[r2SCAN] InRbCs2I4 (P2/m), Te substitutional on I (next to 3 Cs, 1 In and 2 Rb), 1 in every 16 substituted: substitution energy = 1.91 eV
[PBEsol] Hg3Zn2Te5 (Cm), V substituting for Zn, 1 in 6: substitution energy = 1.41 eV
[PET-MAD-S 1.6 (machine-learned potential)] AlPtMo3Nb3 (R3), Hg substitutional on Al, 1 in every 4 substituted: substitution energy = 2.13 eV
[optB88-vdW] RhLa2Si3 (P6/mmm), Ga substitutional on Si, 1 in every 12 substituted (remark: doubtful: it includes the strain energy of another functional's geometry): substitution energy = 0.33 eV
[PBEsol] Pd4La3Ge4 (C2/m), Ga substitutional on Ge (5-fold site), 1 in every 12 substituted: substitution energy = 0.19 eV
[r2SCAN+rVV10] CoIr3La2Si4 (P-4m2), Ba substitutional on La, 1 in every 6 substituted (remark: doubtful: it includes the strain energy of another functional's geometry): substitution energy = 1.84 eV
[r2SCAN+D3(BJ)] Bi2SrO4 (R-3m), Sn substitutional on Bi, 1 in every 8 substituted: substitution energy = -0.15 eV
[BEEF-vdW] Zn3MgBa2Si4 (P-4m2), La substitutional on Ba, 1 in every 8 substituted (remark: doubtful: it includes the strain energy of another functional's geometry): substitution energy = -0.84 eV
[r2SCAN] Cr3C2 (Cmcm), N substitutional on C (6-fold site), 1 in every 12 substituted: substitution energy = -0.90 eV
[r2SCAN+SOC] RhIr3Ca2P4 (C222), As substitutional on P (site 1 of 3), 1 in every 12 substituted (remark: doubtful: it includes the strain energy of another functional's geometry): substitution energy = 0.88 eV
[PBEsol] GaZn3O4 (I-42m), Al substitutional on Ga, 1 in every 4 substituted: substitution energy = -2.38 eV
[mBEEF] CoTa2Si2 (C2/m), Pt substitutional on Co, 1 in every 6 substituted (remark: doubtful: it includes the strain energy of another functional's geometry): substitution energy = 0.04 eV
[MACE-MPA-0 (machine-learned potential)] Ir6FeRu (P4/mmm), Co substitutional on Fe, 1 in every 4 substituted: substitution energy = 0.31 eV
[PBEsol] NiGa4Al (I4/mcm), Zn substituting for Ga, 1 in 16 (remark: doubtful): substitution energy = 0.26 eV
[PET-OMAD-S (machine-learned potential)] Pd2Nb (Immm), Bi substitutional on Nb, 1 in every 9 substituted: substitution energy = 1.36 eV
[r2SCAN] Al4CuNiRu2 (Cm), Fe substitutional on Ni, 1 in every 4 substituted: substitution energy = 1.08 eV